Simulation summary

Task: estimate the hybrid DFT (HSE06) result for the (100) surface of SrCoNiP$_2$ (I$\bar{4}$m2) (3.8 Å film) (remark: doubtful).
Answer: VBM depth below vacuum 5.0 eV

Task: estimate the DFT-PBEsol result for the (001) surface of BiF3 (Cmcm) (10.9 Å film).
Answer: VBM depth below vacuum 8.3 eV

Q: What does hybrid DFT (HSE06) give for the (100) surface of ZrNbNO$_3$ (P2$_1$) (14.9 Å film)?
A: The VBM depth below vacuum is 7.8 eV.

Q: What does HSEsol give for the (010) surface of Sn$_2$Ge$_3$S$_2$Se$_3$ (Cm) (4.0 Å film)?
A: The VBM depth below vacuum is 5.3 eV.

Task: estimate the DFT (r2SCAN) result for the (100) surface of In$_2$Al$_3$P$_2$As$_3$ (Imm2) (4.1 Å film).
Answer: VBM depth below vacuum 5.4 eV

Q: What does DFT (LDA) give for the (001) surface of MgY$_2$F$_8$ (C2/m) (12.9 Å film)?
A: The VBM depth below vacuum is 8.2 eV.

Task: estimate the MS1 result for the (110) surface of MoGeO$_4$ (I4$_1$md) (6.8 Å film).
Answer: VBM depth below vacuum 5.8 eV

Q: What does HSE06@PBE give for the (001) surface of scheelite-type NaReO$_4$ (8.7 Å film)?
A: The VBM depth below vacuum is 9.3 eV.

Task: estimate the DFT-PBEsol result for the (11$\bar{2}$0) surface of Cd$_3$ZnS$_4$ (R3m) (6.0 Å film).
Answer: VBM depth below vacuum 5.9 eV

Task: estimate the DFT-PBEsol result for the (100) surface of Cd5S2Se3 (C2) (14.2 Å film).
Answer: VBM depth below vacuum 5.7 eV

Task: estimate the DFT-PBEsol result for a (110) film of ScCuSe$_2$ (about 11 Å thick (on the ordered crystal's own axes), with S for the outermost Se).
Answer: VBM depth below vacuum 5.1 eV

Task: estimate the r2SCAN+rVV10 result for the (100) surface of MgMnBi$_2$S$_4$Br$_2$ (C2/m) (12.5 Å film) (remark: not the ground state).
Answer: VBM depth below vacuum 4.7 eV

Q: What does hybrid DFT (HSE06) give for a sheet of Ni2SeS3?
A: The VBM depth below vacuum is 5.8 eV.

Task: estimate the TASK result for the (100) surface of K$_2$S$_3$ (Cmc2$_1$) (14.3 Å film).
Answer: VBM depth below vacuum 4.7 eV

Task: estimate the DFT (r2SCAN) result for the (10$\bar{1}$0) surface of NiPbF$_6$ (R$\bar{3}$) (4.5 Å film).
Answer: VBM depth below vacuum 8.0 eV

Task: estimate the DFT (LDA) result for a sheet of Sb2SSeTe (remark: doubtful).
Answer: VBM depth below vacuum 5.6 eV

Task: estimate the DFT-PBEsol result for the (11$\bar{2}$0) surface of Hg$_3$Zn$_2$Te$_5$ (R3m) (9.0 Å film).
Answer: VBM depth below vacuum 5.0 eV

Task: estimate the DFT-PBEsol result for the (111) surface of Ba$_2$MgH$_6$ (Fm$\bar{3}$m) (18.4 Å film).
Answer: VBM depth below vacuum 3.7 eV

Q: What does DFT-PBEsol give for the (100) surface of BeHgS$_2$ (Pmn2$_1$) (7.4 Å film)?
A: The VBM depth below vacuum is 6.2 eV.

Task: estimate the HSEsol result for the (100) surface of Zn$_3$S$_2$Te (Imm2) (9.9 Å film).
Answer: VBM depth below vacuum 6.3 eV

Task: estimate the DFT-PBEsol result for the (110) surface of CsIO$_3$ (Pmn2$_1$) (15.0 Å film).
Answer: VBM depth below vacuum 5.8 eV

Q: What does DFT (r2SCAN) give for the (010) surface of Rb2MgZn2Se4 (C2/m) (4.0 Å film)?
A: The VBM depth below vacuum is 5.0 eV.

Task: estimate the r2SCAN+D4 result for the (010) surface of CsLiCdO$_2$ (P$\bar{1}$) (11.2 Å film).
Answer: VBM depth below vacuum 3.8 eV

Q: What does HISS+SOC give for the (100) surface of K$_2$NaSbO$_4$ (I$\bar{4}$) (6.1 Å film)?
A: The VBM depth below vacuum is 7.6 eV.